1. ReWO₆, two-dimensional structure, ε_biax = +1% in plane: PET-OMAD-S (machine-learned potential) energy relative to the unstrained structure 3.626 meV atom⁻¹, average in-plane stress (tensile positive) 3.280 N/m
2. trigonal ordered Mg₀.₅Hg₀.₅Se (P3m1, no. 156): SevenNet-l3i5 (machine-learned potential) atomic volume 29 Å^3/atom
3. trigonal Sn₂PdPt (P3̄m1, no. 164): PET-OMat-S (machine-learned potential) Hill shear modulus 32.85 GPa, Young's modulus (Voigt–Reuss–Hill average) 89.49 GPa, elastic stiffness coefficient c11 132.3 GPa, elastic stiffness coefficient c12 98.29 GPa, elastic stiffness coefficient c13 79.39 GPa, elastic stiffness coefficient c33 202.7 GPa
4. cubic GaCr₃O (Pm3̄m, no. 221), same cell size and shape as Cr₃GaN: HSE06 total magnetic moment per atom 0.2 μB per atom
5. tetragonal FeMnTi₂ (P4/mmm, no. 123), (001) plane strained biaxially by +2.25%: LDA DOS within ~0.2 eV of E_F 0.701 states/eV per atom, mean Fermi speed 3.504 10⁵ m/s, spin polarisation near the Fermi level -36.02 %, highest spin magnetic moment among all atomic sites 0.635 μB
6. FeB-type hafnium monosilicide, (001) plane strained biaxially by +0.5%: SevenNet-0 (machine-learned potential) energy relative to the unstrained structure 0.701 meV atom⁻¹, half-trace of the in-plane stress tensor (compression negative) 1.306 GPa
7. rhombohedral CdPbS₂ (R3m, no. 160), at p = 2 GPa: PBE relative volume change -4.624 %
8. laitakarite (Bi4Se3) (R-3m), +1.6% biaxial strain in the (0001) plane: PBE+D3(BJ) computed E_gap 0.0 eV
9. tetragonal Ni₃Pt₂Co₃ (P4̄m2, no. 115): LDA length of lattice vector a 3.570 Å, c-axis lattice parameter 7.125 Å, density ρ 13.59 g/cm3, mean distance to the closest neighbouring atom 2.516 Å, shortest Co nearest-neighbour distance 2.513 Å, distance from cobalt to the furthest atom in its first coordination sphere 2.530 Å
10. orthorhombic MoTiTa₂S₈ (Pmm2, no. 25), (010) plane strained biaxially by -0.5%: optB88-vdW DOS within ~0.4 eV of E_F 0.619 states/eV per atom, energy relative to the unstrained structure 0.614 meV atom⁻¹, half-trace of the in-plane stress tensor (compression negative) -1.259 GPa
11. rhombohedral Zr₄C₃N (R3̄m, no. 166): WC DOS within ~0.2 eV of E_F 0.171 states/eV per atom
12. hexagonal ZnPbS₂ (P6̄m2, no. 187): r2SCAN+rVV10+SOC atomic volume 28 Å^3/atom